* CN$_{3}$Zr$_{4}$ (P4/mmm), (110)-oriented surface, film 11.5 angstroms in thickness: r²SCAN+D3(BJ) work function 2.36 eV
* Cu$_{2}$S$_{3}$Zr (C2/m), (001)-oriented surface, film 12.8 angstroms in thickness: r²SCAN+D3(BJ)-ATM electron affinity 4.15 eV